Compound & Symmetry & Case & Theory & B$_{0}$ [GPa] & experiment \\
\hline
MoPt3Si5 & P3m1 & - & DFT (PBEsol) & 175 & - \\
Co$_{3}$Cu$_{2}$Al & C2/m & - & SevenNet-0 (machine-learned potential) & 160 & - \\
SrO$_{3}$ & P$\bar{4}$2$_{1}$m & - & DFT (r2SCAN) & 83 & - \\
Mg$_{7}$CuO$_{8}$ & P4/mmm & - & DFT (PBEsol) & 163 & - \\
L12 Ni$_{3}$Ge & - & on the lattice of Mn3Ge & DFT (PBEsol) & 163 & - \\
γ′-Ni$_{3}$Al & Pm$\bar{3}$m & - & EAM (force field) & 114 & bulk modulus = 179.3 GPa (L1_2) \\
SrCa$_{2}$As$_{2}$ & P$\bar{3}$m1 & - & DFT (PBEsol) & 39 & - \\
Zr$_{3}$Ta$_{5}$Si$_{8}$ & Pm & - & PET-MAD-S 1.6 (machine-learned potential) & 177 & - \\
Sr$_{2}$LaSnO & P4/mmm & - & DFT (PBEsol) & 58 & - \\
Mg$_{3}$Hg$_{2}$Zn$_{3}$S$_{8}$ & P3m1 & - & PET-OMat-S (machine-learned potential) & 57 & - \\
Fe$_{3}$Ge & Pm$\bar{3}$m & - & PET-OMat-S (machine-learned potential) & 148 & - \\
Sr$_{2}$TiNbO$_{6}$ & Fm$\bar{3}$m & - & PET-OMat-S (machine-learned potential) & 166 & - \\
MgAl$_{2}$Te$_{4}$ & Ama2 & - & DFT (PBEsol) & 28 & - \\
PbLaBiZrO$_{6}$ & R3 & - & SevenNet-0 (machine-learned potential) & 64 & - \\
Mg2Y3Al & P-3m1 & - & DFT (PBEsol) & 52 & - \\
Pd$_{6}$AuPt & P4/mmm & - & EAM (force field) & 189 & - \\
CaCrCl$_{6}$ & R$\bar{3}$ & - & DFT (r2SCAN) & 27 & - \\
CaMgOS & P6$_{3}$mc & - & DFT (PBEsol) & 73 & - \\
V$_{4}$WC$_{4}$N & R$\bar{3}$m & - & DFT (PBEsol) & 337 & - \\
ScPd$_{5}$Sb & P4/mmm & - & PET-MAD-S 1.6 (machine-learned potential) & 127 & - \\
Mg$_{3}$Pd$_{2}$Zn & Cmmm & - & PET-OMAD-S (machine-learned potential) & 82 & - \\
VTaCSe2 & P3m1 & - & HSE06+D3(BJ) & 98 & - \\
Zr4TaN4 & I4/m & - & PET-OMat-S (machine-learned potential) & 218 & - \\
Pd$_{6}$Au$_{5}$In & P2/m & on the lattice of Pd6Au5Ag & DFT (r2SCAN) & 175 & - \\